Computed values

According to r²SCAN, CrInLi$_{2}$O$_{4}$ [C2/m] has a mean electron mass of 0.55 m_e. According to mBJ, BeHg$_{3}$S$_{4}$ [I-42m] has a mean electron mass of 0.19 m_e. According to r²SCAN, Ge$_{5}$SrTe$_{6}$ [C2/m] (remark: doubtful) has a mean electron mass of 0.13 m_e. According to GGA-PBEsol, AsBePSn [I2$_{1}$2$_{1}$2$_{1}$] has a mean electron mass of 0.30 m_e. According to PBEsol+D3(BJ), BeCd$_{3}$S$_{3}$Te [R3m] has a mean electron mass of 0.14 m_e. According to WC, Al$_{2}$CN$_{2}$O$_{2}$ [P6$_{3}$/mmc] has a mean electron mass of 1.58 m_e. At the r²SCAN level, B$_{2}$NP [Pmn2$_{1}$] shows a mean electron mass of 0.61 m_e. At the r²SCAN level, As$_{2}$Ga$_{4}$GeSe [I-42m] shows a mean electron mass of 0.05 m_e. According to r2SCAN+D3(BJ), At$_{2}$BaCaH$_{2}$O$_{2}$ [Cm] has a mean electron mass of 0.28 m_e. According to GGA-PBEsol, lithium niobate-type magnesium metatitanate has a mean electron mass of 1.81 m_e. According to r²SCAN, Ba2SrMgS4 [P2/m] has a mean electron mass of 0.46 m_e. According to r2SCAN+D4, CaMg$_{2}$Se$_{3}$ [Immm] (remark: doubtful) has a mean electron mass of 0.45 m_e. At the BEEF-vdW level, Ag$_{2}$AuCl$_{6}$Cs$_{3}$ [C2/m] shows a mean electron mass of 0.67 m_e. According to GGA-PBEsol, Ca$_{2}$LaO$_{6}$Ta [R-3] has a mean electron mass of 0.76 m_e. At the HSE level, CdO$_{3}$Sr$_{2}$ [Immm] shows a mean electron mass of 0.39 m_e. According to r²SCAN, AgNaTe [P4/nmm] has a mean electron mass of 0.13 m_e. At the DFT-LDA level, InGaS2 [Pmn21] shows a mean electron mass of 0.22 m_e. At the GGA-PBEsol level, PdPbF6 [R-3m] shows a mean electron mass of 0.66 m_e. At the rVV10 level, Sn2TiS3Se3 [P3m1] (remark: doubtful: the gap is so narrow that the bands may be inverted) shows a mean electron mass of 0.71 m_e. At the GGA-PBEsol level, TlTaF6 [Fm-3m] (remark: doubtful: two programs disagree under PBEsol) shows a mean electron mass of 3.38 m_e. At the HSE level, AlHfIrMg [F-43m] shows a mean electron mass of 1.14 m_e. According to GGA-PBEsol, InKO$_{2}$ [P6$_{3}$/mmc] has a mean electron mass of 0.31 m_e. According to GGA-PBEsol, Ca$_{2}$CdO$_{3}$ [Immm] has a mean electron mass of 0.34 m_e. According to GGA-PBEsol, Li$_{9}$NSe$_{3}$ [Pm-3m] has a mean electron mass of 0.34 m_e. At the r2SCAN-L level, B$_{6}$NP$_{5}$ [P3m1] shows a mean electron mass of 0.36 m_e. At the GGA-PBEsol level, LaOPZn [R-3m] shows a mean electron mass of 0.25 m_e. According to vdW-DF3-opt1, AuAgBaF6 [C2, No. 5] (remark: doubtful: the gap is so narrow that the bands may be inverted) has a mean electron mass of 1.31 m_e. According to N12, CO$_{8}$Si$_{3}$ [P1] has a mean electron mass of 0.65 m_e. At the r2SCAN+SOC level, Rb4AuICl2 [P2/m] (remark: doubtful) shows a mean electron mass of 0.80 m_e. According to TASK, CaS2 [Immm] has a mean electron mass of 0.35 m_e. At the HSE06+D3(BJ) level, Zr2Sn3S4Se6 [P3m1] shows a mean electron mass of 0.48 m_e. According to HISS, BaBr$_{3}$Cs [I4/mcm] has a mean electron mass of 0.39 m_e.